First-principles data

When a free-standing ZrO$_2$ slab (parent phase: tetragonal P42/nmc, orientation: (101), cation layers: 5) (indexed with a = 3.6 Å, b = 3.6 Å, c = 5.2 Å, coverage of 4 HF per 45 Å² on each surface) is calculated with one-shot HSE06 on r2SCAN+rVV10 orbitals and geometries (remark: not checked against measurements), the surface energy per unit area (mean of both faces, relative to the crystal and free HF at 0 K) is -0.87 J m⁻², the E − E$_{ref}$ (ref.: bulk monoclinic P21/c with isolated HF at 0 K) is -151.5 meV per cation, the polymorph energy of the bulk from which the slab was cut, measured from the monoclinic (P21/c) bulk is 96.6 meV per cation and the reaction energy per HF taken up by the bare film (negative if exothermic) is -1.443 eV.